- InGaSn [Fmmm, orthorhombic]: r2SCAN meta-GGA plasma frequency ω_p 8.40 eV, Fermi velocity v_F (rms) 12.4 ×10⁵ m/s, ρ_0 × λ 9.01 ×10⁻¹⁶ Ω m², ω_p,min 7.78 eV, largest principal plasma frequency 9.10 eV, ρλ product along the best axis 7.96 ×10⁻¹⁶ Ω m²
- NaRhUSe3 [Cmcm, orthorhombic]: r2SCAN meta-GGA number of electrons in occupied 4d states per Rh atom 8.1, centre of gravity of the occupied Rh 4d states with respect to the Fermi energy -2.45 eV, number of electrons in occupied 6d states per U atom 2.7, number of electrons in occupied 5f states per U atom 2.9, centre of gravity of the occupied U 5f states with respect to the Fermi energy -0.92 eV, number of electrons in occupied 4p states per Se atom 4.4
- YPd5P2 [Immm, orthorhombic]: r2SCAN meta-GGA formation enthalpy -0.78 eV per atom
- K2VCl6 [Immm]: r²SCAN+SOC orbital contribution to the V magnetic moment with spins oriented along the a axis -0.006 μ_B, orbital magnetic moment of vanadium with spins along c -0.031 μ_B